Calculated properties

Compound & Symmetry & Case & Functional & Remark & Result & expt. \\
\hline
BaH2 & P42/mnm & - & r²SCAN & - & energy relative to the P63/mmc phase 159.6 meV atom⁻¹ & - \\
PbSiGe$_{6}$ & Amm2, #38 & uniaxial [010] strain of +1.6%, laterally clamped & PET-OMat-S (machine-learned potential) & - & strain energy 2.052 meV atom⁻¹; uniaxial tensile stress (negative in compression) 1.548 GPa & - \\
Ba2ZrTiO6 & P4/mmm & +1% biaxial strain in the (100) plane, other dimensions held & GGA-PBEsol & - & calculated smallest valence-to-conduction band gap at the same k-point 1.955 eV & - \\
CuSn$_{4}$ & I4/mmm, #139 & - & GGA-PBE & - & calculated density 7.295 g cm⁻³; nearest-neighbor distance averaged over all atoms 3.035 angstrom; unit cell dimension a 3.246 angstrom; c-axis length 23.26 angstrom; avg. 1NN shell distance (Sn site) 3.291 angstrom & - \\
TiTaSi$_{2}$ & R-3m, #166 & - & LAK & - & atomic volume 17.0 Å³ per atom & - \\
γ-Ni & - & - & revPBE & - & total magnetic moment per atom 0.63 μ_B/atom & saturation moment per atom 0.6 μB (bulk) \\
LiBGeO$_{4}$ & I-4, #82 & (001) plane strained biaxially by -1.2% & GGA-PBEsol & - & unit cell dimension a 4.456 angstrom; c-axis length 6.984 angstrom; calculated density 3.697 g cm⁻³; nearest-neighbor distance averaged over all atoms 1.585 angstrom; shortest O nearest-neighbour distance 1.474 angstrom; longest O–neighbour distance in the first coordination sphere 1.474 angstrom & unstrained LiBGeO4 (I-4): a = 4.501, c = 6.898 Å \\
Al$_{2}$TeSe & - & two-dimensional (2D) nanosheet & HSE06@PBE & - & calculated energy gap 2.32 eV & - \\
K2Sn2AsSb & P3m1 & - & DFT-LDA & doubtful: the gap is so narrow that the bands may be inverted & electron effective mass m* 0.83 m0 & - \\
Pb$_{3}$Zr$_{2}$TiO$_{9}$ & Amm2, #38 & (001) plane strained biaxially by -1% & GGA-PBE & - & strain energy 2.479 meV atom⁻¹; half-trace of the in-plane stress tensor (compression negative) -2.656 GPa & - \\
FeSe & - & two-dimensional (2D) nanosheet & r²SCAN & doubtful & softest optical mode frequency at q = 0 (negative if unstable) 147.4 cm^-1 & - \\
Cu$_{3}$NbSe$_{3}$S & R3m, #160 & - & RPBE & - & hole eff. mass (directional harmonic avg.) 0.643 m0 & - \\
monoclinic Ag$_{3}$VO$_{4}$ & - & - & r²SCAN & - & maximum site-projected spin moment 0.000 μB & - \\
GaVO4 & Cmmm & - & GGA-PBEsol & - & atomic volume 9.9 Å³ per atom & - \\
PtVSi & P6$_{3}$/mmc, #194 & (0001) plane strained biaxially by +1.5% & CHGNet 0.3.0 (machine-learned potential) & - & atomic volume 14.0 Å³ per atom & - \\
In$_{4}$Ga$_{2}$PAs$_{5}$ & C2, #5 & +1.5% biaxial (001) strain at constant perpendicular cell length & GGA-PBEsol & - & strain energy 4.509 meV atom⁻¹; half-trace of the in-plane stress tensor (compression negative) 1.890 GPa & - \\
Mg4SSeTe2 & Aem2 & - & GGA-PBEsol & - & ΔE relative to the Pmm2 configuration -15.26 meV atom⁻¹ & - \\
TiMo3N4 & P2/m & -2.4% biaxial strain in the (100) plane & r²SCAN & - & N(E) within ~0.2 eV of E$_{F}$ 0.428 states/eV per atom; strain energy 27.13 meV atom⁻¹; half-trace of the in-plane stress tensor (compression negative) -18.38 GPa & - \\
Mg$_{2}$CuO$_{3}$ & Immm, #71 & uniaxial [010] strain of +1.6% & GGA-PBE & - & atomic volume 9.7 Å³ per atom & - \\
Ga$_{2}$TeSe & P-6m2, #187 & (0001) plane strained biaxially by +2.4% & PET-OMat-S+D3(BJ) (machine-learned potential) & - & strain energy 8.427 meV atom⁻¹; half-trace of the in-plane stress tensor (compression negative) 2.023 GPa & - \\
Ag3Au3Sn2 & P-6m2 & - & MACE-MPA-0 (machine-learned potential) & - & ΔE$_{f}$ -0.06 eV per atom & - \\
ScAlO$_{3}$ & R-3c, #167 & - & GGA-PBE & - & ΔE$_{f}$ -3.15 eV per atom & - \\
KLaZr2O6 & Amm2 & - & r²SCAN & - & hole eff. mass (directional harmonic avg.) 1.459 m0 & - \\
HfO$_{2}$ & P4$_{2}$/nmc, #137 & - & WC & - & incompressibility 206 GPa & HfO2 (PbCl2 type, Pnma): bulk modulus 340 GPa \\